First-principles data

Task: estimate the LC-ωPBE-D3(BJ)/SMD//B3LYP-D4 with no outer waters result for the aqueous conversion of [TiOF4]²⁻ (distorted square pyramidal, singlet) to [TiF4(OH)2]²⁻ (octahedral, singlet) (stoichiometry completed with H₂O(l)) (remark: not checked against measurements).
Answer: standard Gibbs energy change at 25 °C 22.9 kJ/mol